Compound	Symmetry	System	Method	Remark	Change in the fault energy per 1% of sites (estimated for a dilute random solution) [mJ/m²]
Ag	Fm-3m, No. 225	tellurium on a silver site at a coherent twin boundary (CTB) on (111)	r2SCAN (VASP)	this method missed its lab check	-1.7
Au	Fm-3m, No. 225	silicon on a gold site at a coherent twin boundary (CTB) on (111)	r2SCAN (VASP)	this method missed its lab check	-1.4